Simulation summary

r2SCAN on r2SCAN+rVV10 geometries gives the reaction Si-O + H2 → Si-H + H-O of one molecule with one Si-O bond in Zn2SiO4 (amorphous) (at the bond site of the lowest-energy saddle point identified) (remark: barely checked against measurements; a learned potential made the glass; probably about 0.2 eV too low, to judge by coupled cluster on molecules; the search is unsure in glasses with a metal; reducing the cations instead may be far more favourable; a higher saddle may lie on the way; includes the molecule's move from another atom, where it may react more easily) an E_TS − E(lowest state of the molecule beside the bond) of 1.23 eV.
HSE06 on r2SCAN geometries predicts that an O atom (bonded to 2 In and 2 Ga; 2.52 Å from the defect) at an O vacancy holding one H (charge +1; as H on metal; the missing O was bonded to 1 In, 1 Ga and 1 Zn; nearest metals Ga at 1.7 Å, In at 2.0 Å, Zn at 3.2 Å, Ga at 3.2 Å and In at 3.7 Å) in In-Ga-Zn oxide (amorphous, 3:2:1 metal atomic ratio) (remark: such values missed their lab check; a learned potential made the glass; includes a lasting rearrangement of the glass; the sign means little, as η is near 1) has a ¹⁷O quadrupolar coupling constant C_Q of 2.45 MHz.
r2SCAN+rVV10 predicts that Bi_6/ML-MoTe2 (ML = monolayer) (minimum-energy configuration found, non-reacted with the surface) (remark: this method missed its lab check) has an energy per atom to break the cluster up completely into isolated adatoms on the surface of 1.74 eV, an energy required to detach a single atom from the cluster onto the bare surface as an isolated adatom of 2.12 eV, a mean adsorption energy per atom relative to free atoms (positive = exothermic) of 2.11 eV, a fragmentation energy into adsorbed clusters of 4 and 2 atoms of 1.44 eV and a fragmentation energy into adsorbed clusters of 3 and 3 atoms of 2.29 eV.
rev-vdW-DF2 predicts that Mo_5 on clean GaN(10-10) (minimum-energy configuration found, non-reacted with the surface) (remark: the same calculation in r2SCAN+rVV10 missed its lab check; the intact adatom is only metastable) has an energy per atom to break the cluster up completely into isolated adatoms on the surface of 1.50 eV.
DFT-HSE06 predicts that the (H_i + Sc_Al) complex in w-aluminum nitride (net spin moment: 0 μB for charge +1, 1 μB for charge 0, metastable defect configuration for charge +1) (remark: one charge is never the lowest (negative U)) has a mass-weighted lattice relaxation ΔQ between the +1 and 0 charge states of 2.40 amu^½ Å and a peak atomic displacement for the +1/0 charge-state pair of 0.98 Å.
r2SCAN with HSE06 band edges gives Mo on Si's site in Si2CN4 (Aea2) (remark: less sure for a partly filled d or f shell; the host's gap may be too narrow) an ε(+2/+1) − E_v of 1.00 eV, an E_c − ε(+2/+1) of 4.77 eV, an ε(+1/0) − E_v of 2.20 eV, a donor ionization energy (+1/0) of 3.57 eV, an acceptor ionization energy (0/−1) of 3.84 eV and an E_c − ε(0/−1) of 1.93 eV.
HSE06 on r2SCAN+rVV10 geometries gives polar Pca2₁ Hf0.5Zr0.5O2 with cation-site fractions of 3.12% La and 3.12% P (σ = 0, Hf15Zr15LaPO64 SQS (one configuration), homogeneous P reversal through P4_2/nmc) a calculated bandgap energy (at the transition state) of 5.7 eV.
r2SCAN on HSE06 geometries gives Cu substituting for B in c-boron nitride (charge +1, spin 3/2, about Td symmetry, nucleus: B with 4 N at 1.54 to 1.57 Å, 2.61 Å from the atom with the most spin, mean of 12 alike) a net unpaired spin inside the atomic Voronoi polyhedron of -0.001 electrons.
RPBE//r2SCAN+rVV10 gives the etch reaction AlF3(s) + 3 CF3COOH(g) → Al(CF3COO)3(g) + 3 HF(g) of AlF3 in its bulk form (R-3c) (remark: only r2SCAN+rVV10 has a lab check's verdict) an overall reaction energy, normalised to the number of atoms removed of 2.29 eV.
HSE06 ΔSCF on r2SCAN+rVV10 geometries gives a C atom (in C2H7OSi; bonded to 3 H and Si; one of 2 alike) of reacted SiMe3(OH) (split into C2H7OSi (on Al and O) and CH3 (on Al)) on bare alpha-Al2O3 (0001) (surface concentration Γ = 0.73 nm⁻²) (remark: not checked against measurements; other products may be lower) a core-level C 1s binding-energy shift (relative to C bonded to 3 H and Si in gaseous SiMe3(OH)) of -0.37 eV.
DFT-PBEsol gives the band of the scissor of SiH2 bonded to two O (one mode per cell) at the reacting site after the step O-H* + O-SiH3* → (O)2SiH2* + H2 (earlier: SiH3(NiPr2) binds at O-H and loses NiPr2 as HNiPr2) on amorphous InGaZnO4 with 6.9 OH per nm² (1.2 nm² cell) (remark: not checked against measurements; one small patch, and a learned potential made the glass; the product may have lower forms) an I_IR per cell (E ⊥ surface) of 70 km/mol.
optB88-vdW//rev-vdW-DF2 gives the reaction Mo(N(CH3)2)4* → Mo(N(CH3)2)3* + N(CH3)2* on Si-terminated tetragonal MoSi2(112) precovered with 4.8 I per nm² (cell cross-section 1.65 nm^2) (remark: the same calculation in rev-vdW-DF2 missed its lab check on clean surfaces' barriers; includes a transfer of charge that depends on the cell, and is probably overstated; the surface itself rearranges; the layer rearranges into a higher form than its reference, and a lower one may exist; only an estimate, as no saddle converged) a forward activation barrier from the adsorbed reactant of 1.34 eV.
DFT-r2SCAN predicts that cubic BN (F-43m) doped with Si on 1.56% of the B sites (1.3×10²¹ cm⁻³) (non-SOC calculation, ordered array of neutral impurities, host at its undoped r2SCAN lattice constants) (remark: not checked against measurements) has a Fermi energy above the conduction band edge for jellium doping of the pure host to the same electron density of 0.481 eV.
HSE06-D3(BJ)//r2SCAN+rVV10 gives the etch step (*N)2(*NH)SiH + HF(g) + NH3(g) → (*N)2SiHF···*NH2 + NH3(g) (HF adding across the Si-N back bond (to *NH), with NH3 as the proton's relay) on β-Si3N4(0001) with 6.0 Si-H and 6.0 NH per nm² (1.50 nm² cell) (remark: not checked against measurements) a pre-reaction coadsorption energy of the two molecules (negative values indicate binding) of -1.11 eV, a ΔE_rxn with reactants and products at infinite separation of 0.09 eV, an energy change on forming the adsorbed products from the separated reactants of -0.12 eV and a desorption energy of the gas-phase product of 0.21 eV.
r2SCAN-D4/SMD//B3LYP-D4 with no outer waters predicts that the aqueous conversion of [MoO2(C3H2O4)(C3H3O4)(H2O)]⁻ (distorted octahedral, singlet, ligand bound by 3 carboxyl O, protonated at carboxyl O) to [MoO2(C3H3O4)2(OH)]⁻ (octahedral, singlet, ligand bound by 3 carboxyl O, protonated at carboxyl O ×2) (balanced by liquid water; ligand, in any protonation state: malonate) (remark: not checked against measurements) has a standard Gibbs free energy change at 25 °C of -3.1 kJ/mol.
DFT-r2SCAN gives an O atom (bonded to 1 Ga and 3 Zn; 3.53 Å from the defect) at interstitial H (charge +1; as a hydroxyl; nearest metals Ga at 2.5 Å, In at 2.6 Å, In at 2.7 Å, Ga at 2.9 Å and Zn at 3.0 Å) in In-Ga-Zn oxide (amorphous, 1:1:2 metal atomic ratio) (remark: such values missed their lab check; a learned potential made the glass; the sign means little, as η is near 1) a ¹⁷O quadrupolar coupling constant C_Q of -3.50 MHz and an asymmetry parameter η of the electric field gradient tensor of 0.98.
rev-vdW-DF2//r2SCAN+rVV10 predicts that a neutral Mg atom on Al's site in clean AlAs (110) (periodic surface cell, 1.36 nm²) (remark: r2SCAN+rVV10 missed its lab check; may include the trapping of the dopant's carrier) has a segregation energy from the sixth atomic layer to the top atomic layer, negative if favourable of -0.42 eV, an E(layer 2) − E(layer 6) of 0.00 eV, an energy change on moving the atom from the sixth layer to the third layer of -0.02 eV and an E_seg(6→4), negative = favourable of -0.01 eV.
DFT-r2SCAN gives Na on Cd's site at the Cd core of the Frank partial of interstitial type in cadmium telluride (F-43m, No. 216) (partial with b = 1/3⟨111⟩ bounding a (111) stacking fault, ξ ∥ ⟨110⟩, lowest-energy core of those found, 1 defect per 18.5 Å of line length) (remark: not checked against measurements; includes the potential of a charged line, which depends on the cell) an ε(+1/-1) − E_VBM,bulk at the core of 0.97 eV.
HSE06 at r2SCAN's lattice predicts that N on P's site next to Zn on Ga's site in zinc-blende GaP (F-43m) (charge -1, C3v symmetry, local vibrational mode: the highest of 2, 2-fold degenerate) has a vibrational wavenumber in the harmonic approximation using a cell with 64 sites and a single k point of 534 cm⁻¹.
ωB97M-V//r2SCAN+rVV10 gives the reaction H* + H* → H2(g) (recombinative desorption) at two top atoms that face each other across a trough (In-H and P-H) on otherwise adsorbate-free InP(110) surface (periodic surface cell, 1.47 nm²) (remark: not checked against measurements) an overall reaction energy, products separated of -0.01 eV, a reaction energy with products still adsorbed of -0.13 eV and a product desorption energy of 0.12 eV.
optB88-vdW//rev-vdW-DF2 gives the reaction Al(EtCp)(CH3)2* → Al(EtCp)(CH3)* + CH3* on Al-terminated NiAl(100) (remark: the same calculation in rev-vdW-DF2 missed its lab check) a transition-state level on the energy profile, with the gas-phase reactant as zero of -2.47 eV.
rev-vdW-DF2 gives the surface step Al(CH3CH(CH2)CH3)2* + CuI* → Al(CH3CH(CH2)CH3)2I* + Cu* at θ-CuAl2 (101), Al/Cu termination (remark: this method puts whole depositions too far uphill) a reaction energy with each species adsorbed separately of 0.21 eV.
optB88-vdW on rev-vdW-DF2 geometries predicts that an ordered monolayer of the carboxylic acid C11H5F17O2 (R-COOH → RCOO* + ½ H2, R = 1H,1H,2H,2H-perfluorodecyl) on bare Cu(110) (remark: not checked against measurements; a thicker slab binds a little more weakly; a small difference, which magnifies errors) has an incremental reaction energy per added molecule (2.79 → 3.19 nm⁻², negative if exothermic) of -1.6 eV and an incremental reaction energy per added molecule (3.19 → 3.72 nm⁻², negative if exothermic) of -2.6 eV.
rev-vdW-DF2 predicts that the breakup of surface-bound HCOOH into adsorbed HCO and OH fragments on the (10-15) face of ruthenium already carrying 8.9 CO per square nanometer (cell cross-section 1.35 nm^2) (remark: this method missed its lab check on clean surfaces' barriers; the layer rearranges into a higher form than its reference, and a lower one may exist; the barrier may be too high, as the path starts above the reactants' lowest state; the search may have missed a lower arrangement of the layer) has a forward activation barrier from the adsorbed reactant of 1.09 eV and an activation energy of the reverse reaction from the separately adsorbed products of 1.40 eV.